tetragonal Nb2FePd intermetallic [No. 123], (110) surface plane, 7.9 Å thin film | DFT-PBEsol | calculated band gap Eg: 0.00 eV
Pb4SSe2Te [P2/m], neutral Pb-on-Te antisite, 32-atom cell, from the pure elements | DFT-r2SCAN | formation energy: 2.62 eV
tetragonal TlHF2 [No. 140], (100) surface plane, 8.8 Å thin film | DFT-HSE06 | z_max − z_min of the slab's atomic positions: 7.073 angstrom | shortest nearest-neighbor distance: 1.027 angstrom
orthorhombic LiCuAg3Zn4 intermetallic [No. 44] | DFT-r2SCAN | N(E) within ~0.4 eV of EF: 0.256 states/eV per atom | enthalpy of mixing ΔH_mix from the I4/mmm end members LiAg4Zn4 and LiCu4Zn4: 19.57 meV/atom
triclinic Si7C4Ge3 [No. 1], B_C center (site 1 of 4), on 1 of 8 sublattice sites | DFT-r2SCAN | N(E) within ~0.4 eV of EF: 0.108 states/eV per atom
rhombohedral Pd3NiGa4 intermetallic [No. 146], Zn_Ga center (next to 6 Ga, 1 Ni and 6 Pd), 25% Zn-doped | DFT-PBEsol | N(E) within ~0.4 eV of EF: 0.425 states/eV per atom
monoclinic Cs2AuCuSe2 (cesium gold copper selenide) [No. 12] | PET-OMAD-S (machine-learned potential) (remark: without LO-TO splitting) | highest optical phonon frequency at Γ: 308 cm-1
orthorhombic CdAg2SiS4 [No. 31], Mg_Ag center, on 1 of 8 sublattice sites | r2SCAN+rVV10 | substitution energy: -0.88 eV
triclinic LaPd4Zn7Ga intermetallic [No. 1], intermediate pair | DFT-HSE06 | N(E) within ~0.4 eV of EF: 0.363 states/eV per atom
Hf4ZrC5 [I4/m], (110) surface, 5.2 Å film | HSEsol (remark: doubtful) | E_vac − EF: 3.85 eV
orthorhombic CaMg3O4 (calcium magnesium oxide) [No. 65], Bi_Ca center, on 1 of 6 sublattice sites | WC | net spin magnetic moment per cell: 1 Bohr magnetons | largest atomic spin magnetic moment: 0.339 Bohr magnetons
monoclinic Ta2VO6 (tantalum vanadium oxide) [No. 12], (010) surface plane, 3.7 Å thin film | DFT-r2SCAN | electron affinity χ: 3.55 eV